First-principles data

Within DFT-r2SCAN, Ag4O3 in I4_1/amd, no. 141 (remark: the magnetic order is undecided) is found to have a largest atomic moment of 0.26 μB, a magnetisation of 0.00 T and a lead of parallel spins over the best other order of -4 meV per magnetic atom.
SrLaZnRuO6 in Pc was studied in DFT-r2SCAN, where its largest atomic moment equals 1.56 μB, its magnetisation equals 0.00 T and its lead of parallel spins over the best other order equals -15 meV per magnetic atom.
Within DFT-r2SCAN, MnFe2Ge3 in Cmmm, no. 65 is found to have a largest atomic moment of 2.50 μB, a magnetisation of 0.00 T, a size of the spin polarisation at Fermi level of 0.00 % and a lead of parallel spins over the best other order of -8 meV per magnetic atom.
Fe5Co24 in I-43m, no. 217 was studied in DFT-r2SCAN, where its largest atomic moment equals 3.14 μB, its magnetisation equals 2.11 T, its size of the spin polarisation at Fermi level equals 73 % and its lead of parallel spins over the best other order equals 41 meV per magnetic atom.
Within r2SCAN+U, SnV6O12 in P-1, no. 2 is found to have a largest atomic moment of 1.52 μB, a magnetisation of 0.00 T and a lead of parallel spins over the best other order of -7 meV per magnetic atom.
CaCrTeO6 in Cc, no. 9 was studied in r2SCAN+U, where its largest atomic moment equals 1.68 μB, its magnetisation equals 0.00 T and its lead of parallel spins over the best other order equals -1 meV per magnetic atom.
Sc2InAl in P4/mmm was studied in DFT-r2SCAN, where its largest atomic moment equals 0.30 μB, its magnetisation equals 0.00 T, its size of the spin polarisation at Fermi level equals 0.00 % and its lead of parallel spins over the best other order equals -8 meV per magnetic atom.
Within r2SCANh, ScV2O6 in Cm is found to have a largest atomic moment of 0.70 μB, a magnetisation of 0.00 T and a lead of parallel spins over the best other order of -21 meV per magnetic atom.
Within DFT-r2SCAN, Ag2InF6 in P4_2/mnm, no. 136 is found to have a largest atomic moment of 0.33 μB, a magnetisation of 0.09 T, a size of the spin polarisation at Fermi level of 100 % and a lead of parallel spins over the best other order of 6 meV per magnetic atom.
Within DFT-r2SCAN, CrV2Te4 in Cm, no. 8 is found to have a largest atomic moment of 3.33 μB, a magnetisation of 0.54 T, a size of the spin polarisation at Fermi level of 95 % and a lead of parallel spins over the best other order of 22 meV per magnetic atom.
Within DFT-r2SCAN, Tc3Co4Ge in I4/mmm is found to have a largest atomic moment of 1.64 μB, a magnetisation of 0.00 T, a size of the spin polarisation at Fermi level of 0.00 % and a lead of parallel spins over the best other order of -21 meV per magnetic atom.
L12 TiCo3 was studied in DFT-r2SCAN, where its largest atomic moment equals 1.33 μB, its magnetisation equals 0.71 T and its size of the spin polarisation at Fermi level equals 93 %.